{"formula": "CuAg5", "sg": "No. 164", "xc": "EAM (force field)", "shear modulus (Hill average) [GPa]": 33.02, "Young's modulus (Hill average) [GPa]": 90.00, "elastic constant C11 [GPa]": 168.3, "elastic constant C12 [GPa]": 87.35, "elastic constant C13 [GPa]": 75.34, "elastic constant C33 [GPa]": 172.2}
{"formula": "ordered Mg3In0.5Al0.5", "sg": "No. 123", "xc": "r²SCAN+rVV10", "density of states within about 0.4 eV of the Fermi level [states/eV per atom]": 0.395}
{"formula": "Cu2K3RbAs2", "sg": "No. 6", "case": "Ag atom occupying a Cu lattice site, 1 in 8", "xc": "r2SCAN", "calculated widest gap near the Fermi level [eV]": 1.306, "calculated gap between filled and empty levels [eV]": 1.306}
{"formula": "ordered Ga0.625Al0.375N", "sg": "No. 6", "case": "In atom occupying a Ga lattice site (site 2 of 5), 20% In", "xc": "PBEsol", "calculated widest gap near the Fermi level [eV]": 1.768, "calculated gap between filled and empty levels [eV]": 1.768}
{"formula": "Bi3O4Br", "sg": "No. 123", "case": "neutral Bi vacancy defect (8-fold site), 32-atom cell, from the pure elements", "xc": "r2SCAN", "defect formation energy [eV]": 6.2}
{"formula": "Zn2Hg2S3Te", "sg": "No. 156", "case": "(11-20) face, 4.0 Å film", "xc": "r²SCAN+D4", "ionization energy [eV]": 5.9}
{"formula": "SnPdNi4", "sg": "No. 2", "xc": "PBEsol", "volume [Å³/atom]": 12}
{"formula": "Sr2CN2F2", "sg": "No. 164", "case": "(10-11) face, 9.6 Å film", "xc": "PBEsol", "surface energy [J/m2]": 0.4}
{"formula": "Ba2KO6I", "sg": "No. 148", "case": "Cs atom occupying a K lattice site, 1 in 4", "xc": "OFR2", "calculated widest gap near the Fermi level [eV]": 2.770, "calculated gap between filled and empty levels [eV]": 2.770}
{"formula": "ordered Tl2S0.5Se0.5", "sg": "No. 12", "case": "(010) face, 4.4 Å film", "xc": "vdW-DF2", "electron affinity [eV]": 3.7}
{"formula": "Cd3Zn2S2Te3", "sg": "Cm", "case": "neutral H interstitial, 30-atom cell", "xc": "WC", "remark": "doubtful: the moment doesn't fit the electron count, so bands are partly filled on this k-mesh", "net spin moment of the cell [μB]": 0.778, "largest spin moment on one atom [μB]": 0.159}
{"formula": "Mo2Si", "sg": "I4/mcm", "case": "Nb substituting for Mo, 1 in 16", "xc": "PET-OMat-S (machine-learned potential)", "substitution energy [eV]": -0.4}
{"formula": "Ge2SiC", "sg": "No. 6", "xc": "r2SCAN", "lattice constant a [Å]": 6.258, "lattice constant b [Å]": 3.535, "lattice constant c [Å]": 8.655}
{"formula": "SnVHf2Se8", "sg": "No. 10", "xc": "GAM", "remark": "not the ground state", "net moment [μB/atom]": 0.1}
{"formula": "AlZr4C3", "sg": "No. 194", "case": "neutral interstitial Zr, 48-atom cell, from the pure elements", "xc": "OFR2", "remark": "doubtful: it includes the strain energy of another functional's geometry", "defect formation energy [eV]": 0.2}
{"formula": "La6As2SbBi2P", "sg": "No. 12", "xc": "r2SCAN", "volume [Å³/atom]": 33}
{"formula": "Sn4Ge3", "sg": "No. 1", "case": "neutral Ge vacancy defect (site 5 of 6), 28-atom cell", "xc": "rev-vdW-DF2", "density of states within about 0.4 eV of the Fermi level [states/eV per atom]": 0.321}
{"formula": "Sr3Ca3Sn10", "sg": "C2", "xc": "LDA", "density of states within about 0.4 eV of the Fermi level [states/eV per atom]": 0.408}
{"formula": "cupric molybdate-III", "sg": "No. 2", "case": "(001) face, 5.8 Å film", "xc": "r2SCAN", "remark": "not the ground state", "surface energy [J/m2]": 0.4}
{"formula": "Ga6PAs5", "sg": "C2", "case": "neutral Cu interstitial, 36-atom cell, from the pure elements", "xc": "r²SCAN+D3(BJ)", "remark": "doubtful: it includes the strain energy of another functional's geometry", "defect formation energy [eV]": 2.4}
{"formula": "Zn2HgSSe2", "sg": "No. 8", "case": "As atom occupying a Se lattice site (next to 2 Hg and 2 Zn), 1 in 12", "xc": "r2SCAN", "lattice constant a [Å]": 13.48, "lattice constant b [Å]": 3.983, "lattice constant c [Å]": 5.816, "mean distance from the doped site to its 4 nearest neighbours [Å]": 2.481, "change in volume per atom [%]": -0.202}
{"formula": "ScCu6O8", "sg": "Fm-3m", "xc": "PBEsol", "density of states within about 0.4 eV of the Fermi level [states/eV per atom]": 0.435}
{"formula": "VTi2WC4", "sg": "No. 12", "xc": "r2SCAN", "energy of formation [eV/atom]": -0.7}
{"formula": "copper diphosphide (CuP2)", "sg": "No. 14", "case": "(001) face, 3.4 Å film", "xc": "PBEsol", "surface energy [J/m2]": 1.0}